Computed values

We ran DFT-PBEsol on trigonal CoPt₃Al₆ [P3m1] ((0001) biaxial strain, ε = +1.6%) and found that its cell parameter a is 4.206 angstrom, its lattice parameter c is 10.16 angstrom, its crystal density is 8.601 g/cc, its mean nearest-neighbour (NN) spacing is 2.479 angstrom, its shortest center-to-vertex distance in the Co coordination polyhedron is 2.389 angstrom and its first-shell Co bond distance (max.) is 2.869 angstrom.